amorphous HfO2 with 6.7 OH per nm², surface O atom (bonded to 2 Hf, and to C of the adsorbate; 2.2 Å below the adsorbate-free surface's top heavy atom) beside intact adsorbed CH2, coverage 0.84 per nm² by r²SCAN ΔSCF on r²SCAN+rVV10 geometries (remark: its lab check passed, but had no case like this; one small patch, and a learned potential made the glass; at best metastable, as a reacted form is lower; a bond of the surface opens) -> core-level O 1s binding energy (from the vacuum level of the adsorbate-free surface, calibrated to one measured line) 535.48 eV, core-level O 1s binding-energy shift (relative to the substrate's own line) 1.13 eV, initial-state part of the O 1s shift (relative to the substrate's own line) 0.72 eV, final-state (screening) part of the O 1s shift (relative to the substrate's own line) 0.41 eV